First-principles data

Crystal  System  Method  Remark  XPS chemical shift of Hf 4f7/2 from the substrate component [eV]
F/a-HfO2 at 6.7 F atoms nm⁻²  surface Hf atom (bonded to 4 O and F, and to 2 F of the adsorbate; 3.3 Å below the adsorbate-free surface's top heavy atom) beside reacted NF3 (split into NO (with O from the slab, with no bond to the surface) and 3 × F (on Hf)), coverage 0.84 per nm²  HSE06 ΔSCF on r²SCAN+rVV10 geometries  its lab check passed, but had no case like this; one small patch, and a learned potential made the glass; the surface is metastable, as it has a lower form; other products may be lower; less sure for a transition metal in a compound  0.38